formula & symmetry & system & observed & method & remark & result \\
\hline
SnMgF$_6$(10$\bar{1}$0) slab & P$\bar{3}$1c & against: Si & - & HSE06, as a correction to r²SCAN+rVV10 & about 1.3 eV more on a face of like energy & ionisation energy by HSE06 11.65 eV; electron affinity by HSE06 3.94 eV \\
VScO$_4$(001) slab & C2/m & - & - & HSE06, as a correction to r²SCAN+rVV10 & the crystal distorts in a learned potential & ionisation energy by HSE06 7.84 eV; electron affinity by HSE06 at the most stable face 4.18 eV \\
ZrMgO$_3$(11$\bar{2}$0) slab & R3c & against: SiC & - & HSE06, as a correction to r²SCAN & - & ionisation energy by HSE06 8.20 eV; electron affinity by HSE06 1.70 eV \\
Mo$_7$MnCa$_2$Sr$_5$NaO$_{32}$(010) slab & P2 & - & - & HSE06, as a correction to r²SCAN+rVV10 & - & ionisation energy by HSE06 8.06 eV; electron affinity by HSE06 at the most stable face 5.77 eV \\
KLiMgTe2 & I-4m2 & (100) surface, against: InP & - & HSE06, as a correction to r²SCAN+rVV10 & - & ionisation energy by HSE06 5.26 eV; electron affinity by HSE06 2.26 eV \\
Au$_2$BeO$_4$(001) slab & P4/nmm & - & - & HSE06, as a correction to r²SCAN+rVV10 & - & ionisation energy by HSE06 9.29 eV; electron affinity by HSE06 6.24 eV \\
VTi$_2$GaO$_8$(001) slab & Pmma & - & - & HSE06, as a correction to r²SCAN+rVV10 & - & ionisation energy by HSE06 8.21 eV; electron affinity by HSE06 at the most stable face 5.35 eV \\
NiNb2O6 & P42/mnm & (110) surface & - & HSE06, as a correction to r²SCAN+U+rVV10 & about 0.8 eV less on a face of like energy; the crystal distorts in a learned potential & ionisation energy by HSE06 8.46 eV; electron affinity by HSE06 at the most stable face 4.85 eV \\
MgCs$_2$GeTe$_2$S$_2$(110) slab & P$\bar{4}$2$_1$m & - & - & HSE06, as a correction to r²SCAN & - & ionisation energy by HSE06 3.59 eV; electron affinity by HSE06 1.11 eV \\
9R-SiC(11$\bar{2}$0) slab & - & against: water & SiC (4H, P63mc): electron affinity 3.55 eV; SiC (cubic, F-43m): ionisation energy 7 eV (photoemission threshold) & HSE06, as a correction to r²SCAN+rVV10 & - & ionisation energy by HSE06 6.39 eV; electron affinity by HSE06 3.19 eV \\
Ga$_7$P$_7$H$_3$Cl$_3$(001) slab & C2/m & - & - & HSE06, as a correction to r²SCAN+rVV10 & - & ionisation energy by HSE06 7.73 eV; electron affinity by HSE06 5.23 eV \\
CrNb₄V₂SiO₂₀(010) surface & #3 & - & - & HSE06, as a correction to r²SCAN+rVV10 & - & ionisation energy by HSE06 9.65 eV; electron affinity by HSE06 at the most stable face 7.03 eV \\
MnO$_5$Se(110) slab & C2/c & - & - & HSE06, as a correction to r²SCAN+U+rVV10 & - & ionisation energy by HSE06 8.81 eV; electron affinity by HSE06 at the most stable face 6.83 eV \\
TlNaF$_4$(10$\bar{1}$0) slab & P6$_3$mc & - & - & HSE06, as a correction to r²SCAN+rVV10 & - & ionisation energy by HSE06 10.42 eV; electron affinity by HSE06 5.98 eV \\
InPSe2S2 & P1 & (110) surface & - & HSE06, as a correction to r²SCAN+rVV10 & from the mean of two unlike faces & ionisation energy by HSE06 7.19 eV; electron affinity by HSE06 4.36 eV \\
LaTaO4 & C2/c & (010) surface, against: SiC & - & HSE06, as a correction to r²SCAN & - & ionisation energy by HSE06 7.91 eV; electron affinity by HSE06 2.26 eV \\